DFT results

compound & space group & case & method & result & measured \\
\hline
(10$\bar{1}$4)-oriented calcite-type indium orthoborate surface & No. 167 & - & r2SCAN+rVV10 & semilocal electron affinity 4.04 eV; semilocal ionisation energy 7.67 eV & - \\
OsSbTe & P21/c & - & r2SCAN+rVV10 & shear modulus 89 GPa; Young's modulus 218 GPa & - \\
(20$\bar{1}$)-oriented Ag$_{2}$HgSe$_{2}$ surface & No. 12 & - & r2SCAN+rVV10 & surface energy 0.3 J/m2 & - \\
Nb8Al16C20F & R-3m & no spin & r2SCAN & formation energy -0.3 eV/atom & - \\
Ni$_{2}$GeO$_{4}$ (nickel germanate) & No. 227 & (310) face & r2SCAN+U & surface energy 1.9 J/m2 & - \\
HgThN & P4/nmm & neutral N vacancy & r2SCAN & change of the net moment by a vacancy 0.00 μB & - \\
CuAl7W12O48 & P1 & - & HSE06 & calculated band gap 2.5 eV & - \\
Mn$_{2}$FeCoP$_{2}$ & No. 26 & - & r2SCAN & largest atomic moment 3.46 μB; magnetisation 0.00 T; size of the spin polarisation at Fermi level 0.00 %; lead of parallel spins over the best other order -18 meV per magnetic atom & - \\
defect chalcopyrite ZnGa2Te4 & I-4 & - & G0W0 with spin-orbit coupling & calculated band gap 1.8 eV & band gap 1.35 eV (defect chalcopyrite, 298 K, structure uncertain) \\
ZnBeSe2 & P-4m2 & - & r2SCAN+rVV10 & shear modulus 40 GPa; Young's modulus 102 GPa & - \\
titanite (calcium titanium silicate) & No. 15 & - & r2SCAN & formation energy -3.3 eV/atom & CaTiSiO5 (sphene): formation enthalpy -2596.6 kJ/mol (298.15 K) \\
Hg7Cd24InSe32 & P-43m & - & r2SCAN+rVV10 & volume 29 Å³/atom & - \\